Computed values

Q: What does DFT-r2SCAN give for BaFe2Se3(001) in Pnma (slab thickness = 8.9 Å) (remark: not the ground state)?
A: The net spin moment is 1.1 Bohr magnetons per atom.

Task: estimate the DFT-r2SCAN result for GeSi2C2Sn(010) in Cm (slab thickness = 5.2 Å) (remark: doubtful: it includes the strain energy of another functional's geometry).
Answer: surface energy σ 1.5 J/m²

Q: What does SevenNet-l3i5 (machine-learned potential) give for a Cl dopant on an O site (next to 2 Nb and 1 Ru) in RuNbO4 in Cmmm (substituted fraction x = 1/16)?
A: The substitution energy E_sub is 2.7 eV.

Task: estimate the DFT-r2SCAN result for neutral antisite In on the Ga sublattice in In2GaNAs2 in P3m1 (relative to the pure elements, supercell of 24 atoms) (remark: doubtful: it includes the strain energy of another functional's geometry).
Answer: defect formation enthalpy ΔHf 0.5 eV